| crystal | space group | system | method | result |
|---|---|---|---|---|
| (10-11) VTa2N3 surface | P-62m | 4.8 Å thick | DFT-r2SCAN | ionization energy 3.9 eV |
| CuAl2 | P-3m1 | Ag substituting for Cu, 1 in 9 | DFT-PBEsol | lattice constant a 2.855 Å; lattice constant c 6.199 Å; mean distance from the doped site to its 12 nearest neighbours 2.751 Å; change in volume per atom 1.468 % |
| InYN2 | P4/mmm | - | DFT-PBEsol | lattice constant a 3.372 Å; lattice constant c 4.770 Å |
| ordered LuAl0.5Ga0.5B4 | Amm2 | Ga_B^{0} (site 2 of 5), 24-atom supercell | DFT-r2SCAN | mean outward shift of the defect site's first shell of neighbours 0.211 Å; largest shift of a host atom 0.257 Å |
| Ge5C3 | P-43m | - | MACE-MPA-0 (machine-learned potential) | formation energy 0.5 eV/atom |
| arsenic triiodide (AsI3) | R-3 | - | PBE+D3(BJ) | elastic constant C44 6.58 GPa |
| VTaZrSi6 | P2 | - | DFT-PBEsol | calculated band gap 0.0 eV |
| SiGe2N4 | P21/m | (010) surface, 6.0 Å film | DFT-PBEsol | surface energy 2.3 J/m2 |
| zinc (Zn) | - | (0001) surface slab, approximately 7 Å thick, with Al on the outermost Zn sites | RPBE | work function 3.7 eV |
| ordered TiGe0.5Si1.5 | P2/c | - | WC | density of states within about 0.4 eV of the Fermi level 0.356 states/eV per atom |
| (110) SnSSe surface | Imma | 5.3 Å thick | LAK | calculated smallest direct gap 1.552 eV |
| Na2HgO2 | I4/mmm | (100) surface, 3.5 Å film | HSE06@PBE | electron affinity 1.3 eV |